[GGA-PBEsol] intermetallic VWIrAu (Pmmm) (remark: without LO-TO splitting): top zone-centre optical mode = 239 cm⁻¹
[GGA-PBEsol] ScTi3N4 (scandium titanium nitride) (Pm-3m): volume per atom = 9.7 Å3/atom
[r²SCAN] CuIn4AlS8 (P-42m): frequency of the lowest Γ-point optical mode (negative values denote imaginary frequencies) = 51.37 cm⁻¹
[MACE-MPA-0 (machine-learned potential)] ZrNi2As2 (I4/mmm) (remark: doubtful: it relaxed to a cell whose proportions differ from the given one's by over 8%): formation enthalpy = -0.49 eV per atom
[HSE] In2AlBP4 (Amm2) (remark: doubtful: it includes the strain energy of another functional's geometry): formation enthalpy = -0.20 eV per atom
[SCAN] ZrTaGaC (zirconium tantalum gallium carbide) (P-3m1): near-Fermi-level density of states (DOS, window half-width ≈ 0.2 eV) = 0.284 states/eV per atom
[HSE] intermetallic Nb3Pd2 (I4/mmm), +3% isotropic strain within the (001) plane: near-Fermi-level density of states (DOS, window half-width ≈ 0.2 eV) = 0.745 states/eV per atom, strain-induced change in total energy = 30.16 meV/atom, average of the two in-plane principal stresses (tension taken as positive) = 9.416 GPa
[MS-B86bl] HfGe3Zr4N2 (Fmmm): volume per atom = 17.6 Å3/atom